At the r²SCAN level, layered LiNiO$_2$ (8 GPa) shows a density of electronic states g(E) within roughly 0.2 eV on either side of the Fermi level of 0.540 states/eV per atom, a mean carrier speed at the Fermi energy of 1.846 10⁵ m/s, a near-E$_F$ spin polarization of 100 % and a largest on-site spin moment of 0.924 μ_B.
At the PBEsol level, Li$_2$NiBr$_5$ (Cm) shows a formation energy from the elements of -1.02 eV atom⁻¹.